DFT results

* La2Sc2CSb2 in I4/mmm, tetragonal: DFT (r2SCAN) reflectance (450 nm) 38 %, reflectance (550 nm) 35 %, reflectance (633 nm) 32 %, reflectance (650 nm) 32 %